Simulation summary

Compound	Symmetry	Method	Result
ZnMnIn2Br6	P1	HSE06	computed band gap E_g 4.0 eV
IrRhVZn	F-43m, No. 216	r2SCAN	minimum rhodium–zinc bond distance d_min 2.60 Å; minimum vanadium–iridium bond distance d_min 2.60 Å; minimum vanadium–rhodium bond distance d_min 2.60 Å